First-principles data

HSE06 gives Y₂HfO₅ in Pnma a lattice thermal conductivity along a at 300 K by the Boltzmann equation in HSE06 of 6.01 W/(m K), a lattice thermal conductivity along b at 300 K by the Boltzmann equation in HSE06 of 7.99 W/(m K), a lattice thermal conductivity along c at 300 K by the Boltzmann equation in HSE06 of 6.96 W/(m K), a free path beyond which half of the heat is carried at 300 K by the Boltzmann equation in HSE06 of 37.5 nm, a mean lattice thermal conductivity with one isotope of each element at 300 K by the Boltzmann equation in HSE06 of 7.03 W/(m K) and a share of the heat-carrying phonons' scattering that is by four-phonon collisions in HSE06 at 300 K of 4.4 %.
HSE06 gives CaTbRuH₆ in F-43m (remark: without scattering by electrons; metallic, and in good metals electrons carry most of the heat; the lattice part leaves out scattering by electrons, so may be too high) a lattice thermal conductivity along a at 300 K by the Boltzmann equation in HSE06 of 5.36 W/(m K), a lattice thermal conductivity along b at 300 K by the Boltzmann equation in HSE06 of 5.36 W/(m K), a lattice thermal conductivity along c at 300 K by the Boltzmann equation in HSE06 of 5.36 W/(m K), a mean lattice thermal conductivity with one isotope of each element at 300 K by the Boltzmann equation in HSE06 of 5.42 W/(m K) and a lattice thermal conductivity in its best direction at 300 K by the Boltzmann equation in HSE06 of 5.36 W/(m K).
HSE06 predicts that LiLaTiO4 in P4/nmm has a lattice thermal conductivity along a at 300 K by the Boltzmann equation in HSE06 of 6.92 W/(m K), a lattice thermal conductivity along b at 300 K by the Boltzmann equation in HSE06 of 6.92 W/(m K), a lattice thermal conductivity along c at 300 K by the Boltzmann equation in HSE06 of 4.21 W/(m K), a free path beyond which half of the heat is carried at 300 K by the Boltzmann equation in HSE06 of 10.0 nm, a mean lattice thermal conductivity with one isotope of each element at 300 K by the Boltzmann equation in HSE06 of 6.07 W/(m K) and a share of the heat-carrying phonons' scattering that is by four-phonon collisions at 300 K by the Boltzmann equation in HSE06 of 11.9 %.
HSE06 predicts that EuB₂O₄ in Pbcn (remark: without scattering by spins) has a lattice thermal conductivity along a at 300 K by the Boltzmann equation in HSE06 of 1.99 W/(m K), a lattice thermal conductivity along b at 300 K by the Boltzmann equation in HSE06 of 9.13 W/(m K), a lattice thermal conductivity along c at 300 K by the Boltzmann equation in HSE06 of 2.00 W/(m K), a mean lattice thermal conductivity with one isotope of each element at 300 K by the Boltzmann equation in HSE06 of 4.55 W/(m K) and a lattice thermal conductivity in its best direction at 300 K by the Boltzmann equation in HSE06 of 9.13 W/(m K).
HSE06 gives half-Heusler TiPtSn in F-43m a lattice thermal conductivity along a at 300 K by the Boltzmann equation in HSE06 of 19.94 W/(m K), a lattice thermal conductivity along b at 300 K by the Boltzmann equation in HSE06 of 19.94 W/(m K), a lattice thermal conductivity along c at 300 K by the Boltzmann equation in HSE06 of 19.94 W/(m K), a free path beyond which half of the heat is carried at 300 K by the Boltzmann equation in HSE06 of 138.8 nm, a mean lattice thermal conductivity with one isotope of each element at 300 K by the Boltzmann equation in HSE06 of 20.48 W/(m K) and a share of the heat-carrying phonons' scattering that is by four-phonon collisions at 300 K by the Boltzmann equation in HSE06 of 4.0 %.
HSE06 predicts that CaCu₂O₂ in Pnma has a lattice thermal conductivity along a at 300 K by the Boltzmann equation in HSE06 of 3.53 W/(m K), a lattice thermal conductivity along b at 300 K by the Boltzmann equation in HSE06 of 3.70 W/(m K), a lattice thermal conductivity along c at 300 K by the Boltzmann equation in HSE06 of 3.70 W/(m K), a free path beyond which half of the heat is carried at 300 K by the Boltzmann equation in HSE06 of 25.5 nm, a mean lattice thermal conductivity with one isotope of each element at 300 K by the Boltzmann equation in HSE06 of 3.68 W/(m K) and a share of the heat-carrying phonons' scattering that is by four-phonon collisions at 300 K by the Boltzmann equation in HSE06 of 14.4 %.
HSE06 predicts that CaSc2O4 in Pmmn has a lattice thermal conductivity along a at 300 K by the Boltzmann equation in HSE06 of 4.15 W/(m K), a lattice thermal conductivity along b at 300 K by the Boltzmann equation in HSE06 of 7.09 W/(m K), a lattice thermal conductivity along c at 300 K by the Boltzmann equation in HSE06 of 7.42 W/(m K), a free path beyond which half of the heat is carried at 300 K by the Boltzmann equation in HSE06 of 23.0 nm, a mean lattice thermal conductivity with one isotope of each element at 300 K by the Boltzmann equation in HSE06 of 6.27 W/(m K) and a share of the heat-carrying phonons' scattering that is by four-phonon collisions at 300 K by the Boltzmann equation in HSE06 of 6.6 %.
HSE06 gives Te₂O₅ in P2₁ a lattice thermal conductivity along a at 300 K by the Boltzmann equation in HSE06 of 6.85 W/(m K), a lattice thermal conductivity along b at 300 K by the Boltzmann equation in HSE06 of 8.66 W/(m K), a lattice thermal conductivity along c at 300 K by the Boltzmann equation in HSE06 of 3.11 W/(m K), a free path beyond which half of the heat is carried at 300 K by the Boltzmann equation in HSE06 of 38.2 nm, a mean lattice thermal conductivity with one isotope of each element at 300 K by the Boltzmann equation in HSE06 of 6.15 W/(m K) and a share of the heat-carrying phonons' scattering that is by four-phonon collisions at 300 K by the Boltzmann equation in HSE06 of 10.6 %.